crystal & symmetry & case & functional & remark & result & experiment \\
\hline
Sr2Au4ZnAl3 & C222 & - & DFT-PBEsol & - & DOS within ~0.4 eV of EF 0.500 states/eV per atom & - \\
BaZnBiSb & I4/mmm & - & HISS & - & DOS within ~0.2 eV of EF 0.123 states/eV per atom & - \\
TiNiSi-type MnCoGe(010) slab & - & film thickness 7.4 Å & HSEsol & doubtful: it includes the strain energy of another functional's geometry & γ_surf 1.49 J m⁻² & - \\
ZrSn3S8 & P-3m1, trigonal & Br_S (site 4 of 4), on 1 of 24 sublattice sites & HSE06+D3(BJ) & doubtful & calculated largest gap near EF 1.596 eV; cell spin magnetic moment 0.500 μB; largest on-site spin moment 0.061 μB & - \\
CsBeBr3(010) slab & Cmc2_1, orthorhombic & film thickness 7.1 Å & N12-SX & - & calculated minimum direct band gap 5.745 eV & - \\
IrBiS & Pca21 & (100) surface, 12.3 Å film & HISS+SOC & - & calculated minimum direct band gap 0.937 eV & - \\
beta-ditantalum nitride & - & Sb_Ta, on 1 of 18 sublattice sites & r²SCAN+SOC & - & DOS within ~0.4 eV of EF 0.370 states/eV per atom & - \\
Sc4CN & P2/m, monoclinic & N_i⁰, 24 atoms per supercell & DFT-r2SCAN & - & DOS within ~0.4 eV of EF 0.634 states/eV per atom & - \\
Zr4NbC5 & R-3m, rhombohedral & Va_Zr⁰ (site 1 of 2), 30 atoms per supercell & DFT-r2SCAN & - & DOS within ~0.4 eV of EF 0.233 states/eV per atom & - \\
TiNb2Mo(110) slab & F-43m, cubic & film thickness 4.5 Å & DFT (LDA) & - & DOS within ~0.2 eV of EF 1.530 states/eV per atom & - \\
MgHg2STe2 & Cm, monoclinic & Se_Te (next to 3 Hg and 1 Mg), on 1 of 12 sublattice sites & DFT-r2SCAN & - & unit-cell parameter a 14.70 Å; b-axis length 4.470 Å; cell parameter along the c axis 6.231 Å; average distance from the dopant site to its 4 nearest neighbors 2.682 Å; per-atom volume change ΔV/V0 -1.113 % & - \\
CoNi2Au3Sn6 & C2/m & (100) surface, 12.7 Å film & DFT-PBEsol & - & γ_surf 1.24 J m⁻² & - \\
CdZnSn2Sb4 & Ama2, orthorhombic & - & DFT-PBEsol & - & mean atomic volume 32.7 Å³ per atom & - \\
Zr5GaCdIn & Ima2, orthorhombic & - & DFT-PBEsol & - & DOS within ~0.4 eV of EF 1.148 states/eV per atom; energy relative to the composition-weighted average of Zr5GaCd2 and Zr5GaIn2 in their I4/mcm forms -0.990 meV atom⁻¹ & - \\
TaW2S6 & Cm, monoclinic & nanosheet, 1-layer & rVV10 & - & cleavage energy Ecl 0.49 J m⁻² & - \\
LaYSi2O7 & C2, monoclinic & - & HSE06+BSE & doubtful & binding energy of the lowest Q = 0 exciton 0.911 eV; photon energy of the first optically allowed exciton resonance 5.627 eV; 589 nm refractive index with excitonic contributions included 1.842 & - \\
Hf3Rh2PdGaAl2 & Amm2 & (010) surface, 6.2 Å film & TASK & - & DOS within ~0.2 eV of EF 0.897 states/eV per atom & - \\
PdZrWSe6 & - & Va_Se⁰ (site 2 of 6) in a sheet, 27 atoms per supercell & DFT-PBEsol & - & DOS within ~0.4 eV of EF 0.311 states/eV per atom & - \\
Mg8ScPt6 & R-3, rhombohedral & - & rVV10 & doubtful: it includes the strain energy of another functional's geometry & heat of formation -0.77 eV/atom & - \\
ZrFeNi4 & F-43m, cubic & Pt_Ni, on 1 of 16 sublattice sites & HSEsol & - & DOS within ~0.4 eV of EF 0.441 states/eV per atom; DOS spin polarization near EF -22.79 %; cell spin magnetic moment 18.11 μB; largest on-site spin moment 3.453 μB & - \\
CaCu2As2 & P4/nmm, tetragonal & - & SevenNet-0 (machine-learned potential) & - & mean atomic volume 18.0 Å³ per atom & - \\
ZnTiO3 (zinc metatitanate) & Cmc2_1, orthorhombic & (010) face, film thickness 13.7 Å & DFT-HSE06 & - & calculated minimum direct band gap 4.022 eV & bulk ZnTiO3 (R-3): band gap = 3.1 eV \\
V5Al2(100) slab & C2/m, monoclinic & film thickness 4.6 Å & DFT-PBEsol & - & DOS within ~0.2 eV of EF 1.198 states/eV per atom & - \\
Sb4Te3 & R-3m & (11-20) surface, 8.6 Å film & DFT-r2SCAN & - & average nearest-neighbor distance 2.844 Å; slab thickness between the outermost nuclei 6.510 Å; minimum atomic pair distance r_min 2.730 Å & - \\
CaPdMnGe2(100) slab & I-4m2, tetragonal & film thickness 6.2 Å & r²SCAN+rVV10 & doubtful: it includes the strain energy of another functional's geometry & γ_surf 1.42 J m⁻² & - \\
Ba2CrO3F(100) slab & P4/nmm, tetragonal & film thickness 9.8 Å & WC & - & electron affinity (EA) 1.26 eV & - \\
IrCoPtAl(110) slab & P4mm, tetragonal & film thickness 7.8 Å & SCAN+rVV10 & doubtful: it includes the strain energy of another functional's geometry & γ_surf 2.42 J m⁻² & - \\
Na2Tl3Br5 & - & (100) slab, film thickness ~13 Å, plane indexed on the ordered lattice, Ag replacing the outermost Tl atoms & DFT-r2SCAN & - & electron affinity (EA) 3.76 eV & - \\
Cr3W3Os2S8 & P1 & - & DFT-r2SCAN & - & average nearest-neighbor distance around Cr (CN = 5) 2.346 Å & - \\
L21 FeCo2Ga(110) slab & - & film thickness 8.0 Å & DFT-HSE06 & doubtful: it includes the strain energy of another functional's geometry & γ_surf 1.88 J m⁻² & - \\
Ga3AlSe3S & P3m1, trigonal & Sb_Se (site 6 of 6), on 1 of 18 sublattice sites & HSE06+D3(BJ) & - & calculated largest gap near EF 1.442 eV; calculated occupied-unoccupied gap 0.000 eV & - \\
PtSiS(100) slab & Pca2_1, orthorhombic & film thickness 5.8 Å & WC & - & electron affinity (EA) 4.41 eV & - \\